Calculated properties

* α-cristobalite SiO2(101) with 4.9 OCH3 per nm², Cl atom (bonded to C of the surface) of reacted SiCl4 (split into Cl3Si (on O) and CH3Cl (with CH3 from the slab, with no bond to the surface)), coverage 0.61 per nm²: HSE06 ΔSCF on r2SCAN+rVV10 geometries (remark: its lab check passed, but had no case like this; other products may be lower) BE(Cl 2p3/2) relative to E<sub>vac</sub> of the surface prior to adsorption (single-line experimental calibration) 204.54 eV
* amorphous In-Ga oxide (In:Ga = 1:2), 48 Ga atoms, defect-free, quenched sample 3: r2SCAN with semicore states (remark: such values missed their lab check; a learned potential made the glass) average absolute nuclear quadrupole coupling constant C_Q of ⁷¹Ga across all sites 18.5 MHz, average absolute ⁷¹Ga NQCC (C_Q) across the 26 sites bonded to 4 O atoms 19.1 MHz, average absolute ⁷¹Ga NQCC (C_Q) across the 18 sites bonded to 5 O atoms 18.9 MHz, average absolute ⁷¹Ga NQCC (C_Q) across the 4 sites bonded to 6 O atoms 13.1 MHz
* amorphous indium gallium zinc oxide with an atomic ratio of In:Ga:Zn = 2:3:1, O atom (bonded to 3 In and 1 Ga; 2.33 Å from the defect) at an O vacancy (charge +2; the missing O was bonded to 4 In; nearest metals In at 2.2 Å, In at 2.4 Å, In at 2.6 Å, Ga at 2.7 Å and In at 2.8 Å): r2SCAN (remark: not checked against measurements; a learned potential made the glass; without the cell's charged background, about 0.2 eV higher per unit of positive charge; with the core hole its sign may differ) initial-state O 1s core-level shift (CLS) from the mean O binding energy in the defect-free film 0.26 eV, O 1s binding energy shift in the initial-state approximation, relative to the same atom without the defect 0.37 eV
* AlSb (F-43m), Si on Al's site at the Al core of the 30° Shockley partial, Burgers vector 1/6⟨112⟩, line along ⟨110⟩, glide plane (111), core structure: glide set, with its core atoms paired along the line, one defect per 17.5 Å of line: r2SCAN (remark: this method missed its lab check in Si; includes the potential of a charged line, which depends on the cell) segregation energy to the dislocation with E<sub>F</sub> at VBM + 0.14 eV, sign chosen so that positive means attraction 0.86 eV, segregation energy to the dislocation with E<sub>F</sub> at VBM + 1 eV, sign chosen so that positive means attraction 0.86 eV
* Ge–Si oxidation by HO<sub>2</sub>⁻(aq) in SiGe modeled as the Ge(OH)<sub>3</sub>-SiH<sub>3</sub> cluster, 3 further explicit waters, etchant at 1 mol/L, multistep oxidation: r2SCAN-D4/SMD//B3LYP-D4 (remark: this method missed its lab check; another saddle is lower in this method; ωB97M-V's barriers for Ge and SiGe are far above those from measured etch rates) Gibbs energy of activation at 25 °C taken as the largest increase from the reactants or any preceding minimum on or off the reaction path 48.4 kJ mol⁻¹, base-10 logarithm of the per-bond Eyring rate in s⁻¹ at 25 °C and an etchant concentration of 1 mol L⁻¹ 4.3
* interstitial C at the Σ17 (1 -5 5)/(-7 -1 1) asymmetric grain boundary (61.9°) in fluorite CoSi<sub>2</sub>, site ranked 35 of 107 from the most stable by a learned potential, 0.99 solute atoms per nm²: PBEsol (remark: not checked against measurements; it moved off that site as it relaxed; may depend on the cell's size) ΔE<sub>seg</sub> relative to the lowest-energy bulk site in CoSi<sub>2</sub> (negative values favor segregation) 0.09 eV
* MgZnO<sub>2</sub>, Pmc2₁ phase, with 6.25% of Mg replaced by Zr (1.3 × 10^21 cm^-3), ordered alloy, periodic array of neutral dopants, at the undoped r2SCAN lattice, no spin-orbit coupling: TASK on r2SCAN geometries (remark: not checked against measurements) mean energy of the second-lowest Zr d level in the conduction band above the valence band edge 6.56 eV, bottom of the second-lowest Zr d level in the conduction band above the valence band edge 6.26 eV, top of the second-lowest Zr d sub-band lying in the conduction band relative to the valence band maximum 6.87 eV, filling of the second-lowest Zr d level in the conduction band 0.0 %, second-lowest Zr d conduction-band level weight on Zr 46 %
* amorphous In-Ga oxide (In:Ga = 3:1), H atom (of a hydroxyl; nearest O at 0.981 and 1.97 Å; its O has In at 2.29 Å (which has 6 O), In at 2.40 Å (6 O), In at 2.44 Å (6 O)) at interstitial H (charge +1; as a hydroxyl; nearest metals In at 2.5 Å, In at 2.7 Å, In at 2.9 Å, In at 3.2 Å and In at 3.3 Å): HSE06 on r2SCAN geometries (remark: such values missed their lab check, which had only other elements; a learned potential made the glass) ²H NMR quadrupolar coupling parameter C_Q 0.252 MHz, EFG asymmetry parameter η 0.07
* CH<sub>2</sub>CH<sub>2</sub>I(ads) on I-precovered Rh(111) with an I areal density of 5.0 × 10^14 cm⁻², 1.01 nm² cell: r2SCAN+rVV10//rev-vdW-DF2 (remark: the same calculation in rev-vdW-DF2 missed its lab check on clean surfaces; an adsorbed state may be short-lived; the slab's lower magnetic state isn't used) formation energy (gas-phase references: CH<sub>4</sub>, HI, H<sub>2</sub>) 1.68 eV
* CH2CH2OH adsorbed on Ru(0001) precovered with 0.6 cymene per nm², 1.59 nm² cell, cymene: p-cymene: rev-vdW-DF2 (remark: this method missed its lab check on clean surfaces; the clean surface's cell may differ in width) E<sub>ads</sub> − E<sub>ads</sub>(clean surface), positive if weaker 0.18 eV
* ZrO<sub>2</sub>(-111) (monoclinic, hydroxylated, bridging OH at 4.5 nm⁻²), C atom (in C11H19O2; bonded to 4 C; one of 2 alike) of reacted 2,2,6,6-tetramethyl-3,5-heptanedione (enol) (split into C11H19O2 (on Zr) and H (on O)), coverage 0.56 per nm²: HSE06 ΔSCF on r2SCAN+rVV10 geometries (remark: its lab check passed, but had no case like this; other products may be lower) BE(C 1s) relative to E<sub>vac</sub> of the surface prior to adsorption (single-line experimental calibration) 290.25 eV
* amorphous Ga-Zn oxide (Ga:Zn = 2:1), Ga atom (bonded to 4 O; 3.96 Å from the defect) at an O vacancy with one H 3.4 Å away (charge +1; as H on metal; the missing O was bonded to 2 Ga and 1 Zn; the metals nearest to the vacant site are Ga at 1.7 Å, Ga at 2.0 Å, Zn at 2.1 Å, Ga at 3.3 Å and Zn at 3.4 Å): r2SCAN (remark: such values missed their lab check; a learned potential made the glass) ⁷¹Ga C_Q 17.1 MHz, EFG asymmetry parameter η 0.36
* O-site C near the a-HfO<sub>2</sub>/a-InGa<sub>3</sub>Zn<sub>2</sub>O<sub>8</sub> interface, 1.9 Å into the amorphous InGa3Zn2O8 from interface 1: HISS (remark: one site in one model; one charge is only metastable; the glass itself may hold the carrier; includes a wider rearrangement of the stack; the same calculation in HSE06 missed its lab check) E<sub>t</sub> − E<sub>v</sub> (+4/+2), a-InGa<sub>3</sub>Zn<sub>2</sub>O<sub>8</sub> 3.93 eV, E<sub>t</sub> − E<sub>v</sub> (+2/-2), a-InGa<sub>3</sub>Zn<sub>2</sub>O<sub>8</sub> 4.47 eV
* substitutional N on an O site with added F near the amorphous SiO<sub>2</sub>/amorphous InGaZnO<sub>4</sub> interface, 6.5 Å into the amorphous InGaZnO4 from interface 1: HSE06 (remark: one site in one model; its depth differs with its charge; this method missed its lab check) isotropic N-14 hyperfine coupling constant of the atom with the largest spin density, charge state +1 35.7 MHz
* a single Hf adatom at a B step (with a triangular microfacet) of Cu(111): RPBE (remark: the same calculation in r2SCAN+rVV10 missed its lab check on metal adatoms; the adatom is metastable, as it's lower once it enters or rearranges the surface) E<sub>ad</sub> at the lower side of the step edge (isolated-atom reference, negative = stable) -4.760 eV
* polar Pca2_1 Hf<sub>0.5</sub>Zr<sub>0.5</sub>O<sub>2</sub>(001) slab between the (110) faces of two molybdenum electrodes shorted together, 8 cation planes thick, ordered alloy, bcc Mo strained to fit the film, abrupt single-domain model, polarization counted from cubic fluorite, with V in place of all the outermost cations and 1/2 O added for each outermost cation at its top interface, at the top electrode: spin-polarized r2SCAN+rVV10 on geometries relaxed without spin (remark: the same calculation in r2SCAN+rVV10 missed its lab check; sensitive to spin; includes any change in the interface's bonding) electron barrier with polarization pointing away from the electrode minus that with it pointing toward the electrode -0.05 eV